Simulation summary

PtNi2Ag3O6 (No. 12), (010)-oriented surface, film 13.5 angstroms in thickness; PBEsol; E_surf 0.93 J m-2
In4Ga3As7 (P1), neutral As-on-Ga antisite (site 2 of 3), 28-atom cell, from the pure elements; r²SCAN+D3(BJ) (remark: doubtful: it includes the strain energy of another functional's geometry); energy of formation 2.16 eV
HgSn3SbP (No. 11), (010)-oriented surface, film 4.0 angstroms in thickness; HSE06 (remark: doubtful: this k-mesh is coarse for a metal); IP 4.54 eV
NbPd2 (No. 71), Pd-site Mn, 25% Mn doping; EV93; electronic density of states near the Fermi level (within about 0.4 eV) 0.732 states/eV per atom; near-EF spin polarization -17.22 %; net magnetic moment of the simulation cell (spin only) 3.268 Bohr magnetons; largest local spin magnetic moment μ_spin 3.390 Bohr magnetons
strontium tellurate (SrTeO4) (No. 13), (001)-oriented surface, film 10.6 angstroms in thickness; TPSS; electron affinity 3.68 eV
TiNi2Sn (No. 225); LDA; electronic density of states near the Fermi level (within about 0.4 eV) 0.679 states/eV per atom
Ba4Ag8SnBiAs6 (No. 121); PET-MAD-S 1.6 (machine-learned potential); average volume per atom 24.6 Å³ per atom
ScTiIrNi (No. 216), neutral vacancy on the Sc sublattice, supercell size: 32 atoms, reference: pure elements; r²SCAN+rVV10; energy of formation 2.98 eV
Cu5NiSb2 (I4/mmm); MACE-MPA-0 (machine-learned potential); vt (polycrystal) 1.774 km/s; elastic Debye temperature θD 244.8 K
BaSi2 (P6/mmm), neutral Zn interstitial, 36-atom cell; r2SCAN; electronic density of states near the Fermi level (within about 0.4 eV) 0.476 states/eV per atom
Fe2CoPt (No. 119); PBEsol; compression modulus 214 GPa
Sc4GeTe4 (No. 12), Te-site Sb (4-fold site), 1 of 24 replaced; LDA; electronic density of states near the Fermi level (within about 0.4 eV) 0.223 states/eV per atom